harmonic transition-state theory on optB88-vdW//rev-vdW-DF2 predicts that the reaction Ir(C2H4)2(acac)* → Ir(C2H4)(acac)* + C2H4* on Ir(211) precovered with 4.4 Al per nm² (1.82 nm² cell, acac: acetylacetonate) (remark: the same calculation in rev-vdW-DF2 missed its lab check on clean surfaces' barriers; an adsorbed state may be short-lived; DFT didn't follow the whole path; may be too fast, as any rise to the separated fragments isn't counted) has a log10 of the forward rate constant in s⁻¹ at 200 °C of 7.8, a log10 of the forward rate constant in s⁻¹ at 300 °C of 9.0 and a log10 of the forward rate constant in s⁻¹ at 400 °C of 9.8.